Simulation summary

| compound | case | method | remark | result |
|---|---|---|---|---|
| otherwise H-covered Si(110) | band of the Si-H stretch of SiH bonded to three Si (2 modes per cell) at the reacting site after the step Si2H6(g) → SiH3* + SiH3* (at two bonded surface atoms (bare Ge and bare Ge)), 1.3 nm² cell | DFT-PBEsol | the product may have lower forms | mean bond distance of the stretching bonds 1.508 Å |
| (0001)-oriented β-Si3N4 with 6.0 OH and 6.0 NH surface species per nm² | band of the antisymmetric Si-N stretch of NH bonded to two Si (one mode per cell), slab model with a cell area of 1.5 nm² | rev-vdW-DF2 | - | mean bond distance of the stretching bonds 1.728 Å |
| a-SiO2 (4.1 OH/nm²) | band of the Si-H stretch of SiH bonded to two Cl and O (one mode per cell) at the reacting site after the step O-H* + SiHCl3 → O-SiHCl2* + HCl, slab model with a cell area of 1.5 nm² | r2SCAN+rVV10 | one small patch, and a learned potential made the glass; the product may have lower forms | mean bond distance of the stretching bonds 1.462 Å; Cartesian IFC between the bonded atoms in the bond direction 18.8 eV/Å² |
| NH2/H-terminated AlN(10-10) (one NH2 on each surface Al, one H on each surface N) | band of the symmetric N-H stretch of weakly hydrogen-bonded NH2 bonded to Al (6 modes per cell) at the reacting site before the step N-H* + MoO2Cl2 → N-MoO2Cl* + HCl, slab model with a cell area of 0.9 nm² | DFT-PBEsol | - | mean bond distance of the stretching bonds 1.029 Å |
| OH-covered monoclinic HfO2(-111) (2.3 terminal OH nm⁻², 2.3 bridging OH nm⁻²) | band of the Hf-Cl stretch of Cl bonded to Hf (mixed with the skeletal bend at Hf bonded to seven O; 2 modes per cell) at the reacting site after the step O-HfCl3* + H2O → O-HfCl2(OH)* + HCl (earlier: HfCl4 binds at O-H and loses Cl as HCl), slab model with a cell area of 1.3 nm² | rev-vdW-DF2 | the product may have lower forms | mean bond distance of the stretching bonds 2.358 Å |